Formula & System & Theory & Remark & Segregation energy at the most stable site, relative to an interstitial site in bulk Cu (negative = favorable segregation) [eV] \\
\hline
nitrogen at the Σ5 (310)[001] symmetric tilt grain boundary in fcc copper & one segregated atom for every 0.81 nm² of boundary & DFT (PBEsol) & the same calculation in r2SCAN missed its lab check & -0.88 \\